Calculated properties

With GGA-PBEsol, we obtain for the (010) facet of monoclinic In2Ga2N3As (Cm, no. 8) (6.8 Å film) a surface energy σ of 0.6 J m-2. Calculations on the (100) surface of BaMnAs2O8 (C2/m) (8.1 Å film) with r2SCAN+rVV10 (remark: not the ground state) yield a surface energy σ of 1.5 J m-2. Calculations on the (010) facet of orthorhombic titanium cobalt phosphide (TiCoP) (Pnma, no. 62) (5.3 Å film) with HSE (remark: doubtful: it includes the strain energy of another functional's geometry) yield a surface energy σ of 2.9 J m-2. With r2SCAN+rVV10, we obtain for the (010) facet of monoclinic ordered Hg0.5Zn0.5Se (Cm, no. 8) (6.2 Å film) (remark: doubtful: it includes the strain energy of another functional's geometry) a surface energy σ of 0.4 J m-2. Calculations on the (11-20) facet of rhombohedral strontium scandium bismuth oxide (Sr2ScBiO6) (R-3, no. 148) (5.8 Å film) with HSEsol (remark: doubtful: it includes the strain energy of another functional's geometry) yield a surface energy σ of 1.1 J m-2. With GGA-PBEsol, we obtain for the (100) facet of tetragonal Cu-Zn-Al compound Cu5Zn2Al (I4/mmm, no. 139) (9.3 Å film) a surface energy σ of 1.6 J m-2. With r²SCAN, we obtain for the (0001) facet of rhombohedral Mg-Ir-Cu compound Mg4IrCu2 (R-3m, no. 166) (7.0 Å film) a surface energy σ of 0.9 J m-2. With HISS, we obtain for the (010) facet of orthorhombic potassium silver vanadium sulfide (K2AgVS4) (Fddd, no. 70) (12.8 Å film) (remark: doubtful: it includes the strain energy of another functional's geometry) a surface energy σ of 0.2 J m-2. With HISS, we obtain for the (100) facet of tetragonal barium manganese rhodium phosphide (BaMnRhP2) (I-4m2, no. 119) (3.9 Å film) (remark: doubtful: it includes the strain energy of another functional's geometry) a surface energy σ of 0.2 J m-2. Calculations on the (110) facet of tetragonal Pb3Sn2S3Se2 (I4mm, no. 107) (11.8 Å film) with PET-MAD-S 1.6 (machine-learned potential) yield a surface energy σ of 0.1 J m-2. Calculations on the (110) surface of AgIn5 (P4/mmm) (6.9 Å film) with r2SCAN+rVV10 yield a surface energy σ of 0.6 J m-2. With LDA, we obtain for the (100) surface of V5GaAl2 (I4/mmm) (7.3 Å film) (remark: doubtful: it includes the strain energy of another functional's geometry) a surface energy σ of 2.3 J m-2.